{"formula": "(2,4-dimethylpentadienyl)(ethylcyclopentadienyl)ruthenium adsorbed on bare α-MoO3(010)", "case": "coverage 0.77 per nm², intact", "xc": "r²SCAN+rVV10", "remark": "the gap nearly closes, so it's sensitive to the cell and method", "shortest nonbonded distance from H of the adsorbed species to O of the substrate surface [Å]": 2.44, "largest change in Ru–C bond distance upon adsorption [Å]": 0.075, "largest change in d(C–C) from the free to the adsorbed molecule [Å]": -0.013}